InGaZnO4 in the amorphous phase, Ga atom (neighbours O at 1.79, 1.82, 1.94 and 2.06 Å; nearest metal Ga at 2.90 Å; 2.28 Å from the defect) at an O vacancy (charge +2; the missing O was bonded to 2 Ga and 1 Zn; nearest metals Zn at 1.6 Å, Ga at 2.3 Å, Ga at 2.3 Å, Ga at 2.6 Å and Ga at 3.2 Å) | r²SCAN (remark: such values missed their lab check; a learned potential made the glass) | NQCC C_Q for Ga-71: 56.1 MHz | quadrupole asymmetry parameter η: 0.74